{"formula": "r-BS", "sg": "R-3m", "xc": "derived from diffusion Monte Carlo on cohesion (with LDA's fixed nodes) and from the RPA on formation and cohesion (on r2SCAN's orbitals)", "amount by which the random phase approximation underestimates the cohesive energy [eV per atom]": 0.30}
{"formula": "B2PS", "sg": "P-3m1", "xc": "derived from diffusion Monte Carlo on cohesion (with LDA's fixed nodes) and from the RPA on formation and cohesion (on r2SCAN's orbitals)", "amount by which the random phase approximation underestimates the cohesive energy [eV per atom]": 0.27}
{"formula": "anti-K2NiF4-type Ba4As2O", "xc": "derived from diffusion Monte Carlo on cohesion (with LDA's fixed nodes) and from the RPA on formation and cohesion (on r2SCAN's orbitals)", "amount by which the random phase approximation underestimates the cohesive energy [eV per atom]": 0.16}
{"formula": "NiAs-type beryllium selenide", "xc": "derived from diffusion Monte Carlo on cohesion (with LDA's fixed nodes) and from the RPA on formation and cohesion (on r2SCAN's orbitals)", "amount by which the random phase approximation underestimates the cohesive energy [eV per atom]": 0.10}
{"formula": "B24As3P", "sg": "R3m", "xc": "derived from diffusion Monte Carlo on cohesion (with LDA's fixed nodes) and from the RPA on formation and cohesion (on r2SCAN's orbitals)", "amount by which the random phase approximation underestimates the cohesive energy [eV per atom]": 0.35}
{"formula": "SiB2CS2", "sg": "R3m", "xc": "derived from diffusion Monte Carlo on cohesion (with LDA's fixed nodes) and from the RPA on formation and cohesion (on r2SCAN's orbitals)", "amount by which the random phase approximation underestimates the cohesive energy [eV per atom]": 0.32}
{"formula": "AlPO4 (aluminum phosphate)", "sg": "I-4", "xc": "derived from diffusion Monte Carlo on cohesion (with LDA's fixed nodes) and from the RPA on formation and cohesion (on r2SCAN's orbitals)", "amount by which the random phase approximation underestimates the cohesive energy [eV per atom]": 0.31}
{"formula": "BaSiF6", "sg": "R-3m", "xc": "derived from diffusion Monte Carlo on cohesion (with LDA's fixed nodes) and from the RPA on formation and cohesion (on r2SCAN's orbitals)", "amount by which the random phase approximation underestimates the cohesive energy [eV per atom]": 0.24}
{"formula": "cubic boron arsenide", "xc": "derived from diffusion Monte Carlo on cohesion (with LDA's fixed nodes) and from the RPA on formation and cohesion (on r2SCAN's orbitals)", "amount by which the random phase approximation underestimates the cohesive energy [eV per atom]": 0.27}